r²SCAN gives the thorium indium telluride ThInTe (space group P4/nmm) an enthalpy of formation of -1.0 eV per atom.
LDA gives VHI (space group P63/mmc) (remark: doubtful: it includes the strain energy of another functional's geometry) an enthalpy of formation of 0.2 eV per atom.